Simulation summary

Q: What does DD-r²SCANH with spin-orbit coupling give for LaNF (space group C2/m)?
A: The DD-r²SCANH E_g(min. direct) − E_g(fundamental) is 0.18 eV.

Task: estimate the DD-r²SCANH with spin-orbit coupling result for chalcopyrite MgSiAs2 (space group I-42d).
Answer: DD-r²SCANH E_g(min. direct) − E_g(fundamental) 0.00 eV

Q: What does DD-r²SCANH with spin-orbit coupling give for InMo3Tc3Se8 (space group R3)?
A: The DD-r²SCANH E_g(min. direct) − E_g(fundamental) is 0.08 eV.

Task: estimate the DD-r²SCANH with spin-orbit coupling result for LiInSeS (space group R3m).
Answer: DD-r²SCANH E_g(min. direct) − E_g(fundamental) 0.46 eV

Task: estimate the DD-r²SCANH with spin-orbit coupling result for wurtzite-stannite Cu2CdGeS4 (space group Pmn21).
Answer: DD-r²SCANH E_g(min. direct) − E_g(fundamental) 0.00 eV

Task: estimate the DD-r²SCANH with spin-orbit coupling result for BaCaMgWN4 (space group I-4).
Answer: DD-r²SCANH E_g(min. direct) − E_g(fundamental) 0.04 eV

Task: estimate the DD-r²SCANH with spin-orbit coupling result for Ga2Ti6O13 (space group C2/m).
Answer: DD-r²SCANH E_g(min. direct) − E_g(fundamental) 0.12 eV

Task: estimate the DD-r²SCANH result for MgAl2SiN4 (space group P2_1).
Answer: DD-r²SCANH E_g(min. direct) − E_g(fundamental) 0.07 eV